First-principles data

TASK predicts that Ba<sub>2</sub>GaNbO<sub>6</sub> [Fm-3m] (remark: doubtful) has an electron effective mass of 1.78 m_e.
HSE12s predicts that Zr<sub>2</sub>Hf<sub>2</sub>S<sub>7</sub>Se [Cm] (at 4 gigapascals) has a calculated band gap of 0.88 eV.
DFT-PBEsol gives VPtGa [Cmcm] (-1.5% uniaxial strain along [010]) a magnetic moment of 0.00 μB/atom.
PBEsol+DMFT predicts that Co2PtGaGe [Amm2] (at 6 GPa) has a largest long-lived d-shell local moment in the paramagnetic state of 0.760 μ_B, a max. d-shell μ<sub>inst</sub> of 1.567 μ_B and a quasiparticle mass renormalization of 2.284.
PBEsol+SOC gives Nb<sub>2</sub>FeIr [P4/mmm] (remark: doubtful) a magnetic moment of 0.28 μB/atom.
PET-OMat-S (machine-learned potential) gives Ti<sub>4</sub>CoCu<sub>3</sub> [Pmm2] an enthalpy of formation of -0.13 eV/atom.
DFT-HSE06 gives Sc<sub>5</sub>Ga<sub>3</sub>N<sub>8</sub> [C222] an enthalpy of formation of -1.31 eV/atom.
AM05 predicts that K<sub>2</sub>CdTiO<sub>4</sub> [I-4] has a cell volume per atom of 17.7 Å³/atom.
rVV10 predicts that V2ReS3Se3 [Cm] (on the lattice of Mo2ReS3Se3) has a D(E) averaged from about 0.2 eV below to about 0.2 eV above E<sub>F</sub> of 0.275 states/eV per atom, a degree of spin polarisation around E<sub>F</sub> of -44.51 % and a largest atomic spin magnetic moment of 0.522 μ_B.
DFT-HSE06 gives Ir<sub>2</sub>Co<sub>3</sub>PtAl<sub>2</sub> [Pmmm] a D(E) averaged from about 0.2 eV below to about 0.2 eV above E<sub>F</sub> of 0.259 states/eV per atom, a degree of spin polarisation around E<sub>F</sub> of -25.11 % and a largest atomic spin magnetic moment of 2.168 μ_B.
DFT-HSE06 predicts that Zn<sub>2</sub>Cd<sub>3</sub>Se<sub>3</sub>Te<sub>2</sub> [R3m] has a calculated minimum direct band gap of 0.988 eV.
rSCAN predicts that Y2CoNi [P4/mmm] has a D(E) averaged from about 0.2 eV below to about 0.2 eV above E<sub>F</sub> of 0.503 states/eV per atom, an average band velocity magnitude at E<sub>F</sub> of 5.356 10⁵ m/s, a degree of spin polarisation around E<sub>F</sub> of 28.84 % and a largest atomic spin magnetic moment of 1.419 μ_B.
rVV10 predicts that CBrN [R3m] has an enthalpy of formation of 0.30 eV/atom. Experiment gives CBrN (Pmmn) a formation enthalpy of 32.5 kcal/mol (298 K, alkaline hydrolysis calorimetry).
rSCAN gives BaBiO<sub>3</sub> [Fm-3m] (remark: doubtful: it includes the strain energy of another functional's geometry) a relative total energy (C2/m phase taken as zero) of 25.05 meV/atom.
AM05 predicts that Li<sub>2</sub>PbGeSe<sub>4</sub> [I-42m] has a θ<sub>D</sub> from the mean sound velocity of 211.5 K.
PBE0@PBE gives SrSnHf<sub>2</sub>O<sub>6</sub> [P4/mmm] a calculated minimum direct band gap of 4.875 eV.